Calculated properties

r2SCAN+rVV10 run on NaCl-type sodium iodide, temperature: 300 finished: c-axis lattice thermal conductivity at 300 K from the Boltzmann transport equation with r2SCAN = 2.14 W m-1 K-1 [observed: thermal conductivity 1.33 W/(m K) (NaCl structure, 298 K)]
r²SCAN run on CuRhO2 (P63/mmc), temperature: 300 finished: c-axis lattice thermal conductivity at 300 K from the Boltzmann transport equation with r2SCAN = 86.60 W m-1 K-1
r²SCAN run on cubic boron arsenide (F-43m, No. 216), temperature: 300 finished: c-axis lattice thermal conductivity at 300 K from the Boltzmann transport equation with r2SCAN = 1404.5 W m-1 K-1 [observed: thermal conductivity 1300 W/(m K) (zincblende, single crystal, 298 K)]
r²SCAN run on LiSi6As3 (Cc, No. 9), temperature: 300, grain: 50 finished: c-axis lattice thermal conductivity at 300 K from the Boltzmann transport equation with r2SCAN = 15.10 W m-1 K-1, fraction of bulk lattice thermal conductivity retained at a grain size of 50 nm at 300 K (r2SCAN) = 28 %
r²SCAN run on InAl3(BO3)4 (R32), temperature: 300 finished: c-axis lattice thermal conductivity at 300 K from the Boltzmann transport equation with r2SCAN = 10.61 W m-1 K-1
r2SCAN+rVV10 run on PbSc2S4 (Pnma, No. 62), temperature: 300 finished: c-axis lattice thermal conductivity at 300 K from the Boltzmann transport equation with r2SCAN = 0.67 W m-1 K-1